DFT results

Task: estimate the LDA result for Cs$_{2}$Cu$_{2}$SSe (No. 38).
Answer: calculated maximum gap around the Fermi energy 1.536 eV and calculated E$_{LUMO}$ − E$_{HOMO}$ 1.536 eV

Q: What does HSE06 give for a (101)-oriented surface of Nb$_{4}$MoGe$_{3}$ (niobium molybdenum germanide) (No. 140) (slab thickness = 9.0 Å)?
A: The work function φ is 4.10 eV.

Task: estimate the r2SCAN result for neutral antisite Fe on the Ir sublattice in Fe-Ir-Co compound FeIr$_{4}$Co$_{3}$ (No. 139) (periodic cell with 32 atoms).
Answer: average outward displacement of the defect's nearest neighbors -0.013 Å and maximum host-atom displacement 0.032 Å

Task: estimate the r2SCAN+D3(BJ)-ATM result for a neutral Y interstitial in Mg-Y-Cu compound MgY$_{2}$Cu$_{2}$ (No. 127) (periodic cell with 30 atoms).
Answer: electronic DOS in a window of about ±0.4 eV centered on the Fermi energy 0.676 states/eV per atom